Simulation summary

the gas-phase dissociation SiCl2(NEt2)⁻ → SiCl(NEt2)⁻ + Cl was studied in ωB97M-V//ωB97X-D3(BJ) (remark: not checked against measurements), where its reaction energy for dissociation at 0 K equals 4.86 eV.
Within r²SCAN, a W interstitial defect (Wᵢ) in 4H-SiC (lowest-energy structure taken separately for each charge) (remark: not checked against measurements) is found to have a (2+/+) thermodynamic transition level above the valence band edge of 0.81 eV, a pressure coefficient of the (+2/+1) transition level relative to the valence band maximum of -4 meV/GPa and a ∂(E_CBM − ε(+2/+1))/∂P of 6 meV/GPa.
a vacuum-separated HfO₂ (001) slab containing 2 cation planes and constructed from the non-centrosymmetric orthorhombic structure (space group Pca2_1) (polar axis along c, uptake of 2 H₂O per face per 26 Å² cell, face polarity as cut) was studied in r2SCAN+rVV10 (remark: not checked against measurements; the film left that phase as it relaxed, and what it became depends on the search; sensitive to the arrangement of H; the k-mesh can miss a band edge), where its ionisation potential at the positive polar surface equals 5.04 eV, its ionization energy of the negative polar surface equals 5.04 eV, its electron affinity of the positive polar surface equals 0.67 eV, its electron affinity of the negative polar surface equals 0.67 eV and its calculated band-gap energy (counting any surface states) equals 4.37 eV.
the gas-phase dissociative ionization e⁻ + SiMe3(OMe) → SiMe2(OMe)⁺ + CH3 + 2 e⁻ was studied in B2GP-PLYP-D3(BJ)//ωB97X-D3(BJ) (remark: not checked against measurements), where its thermochemical threshold Eth(0 K) equals 9.81 eV.